## gallium arsenide, point defect O(i), charge 0, C1 symmetry
RPBE at r2SCAN's lattice results
O–As bond length at the defect (64-site supercell, single k-point): 1.793 Å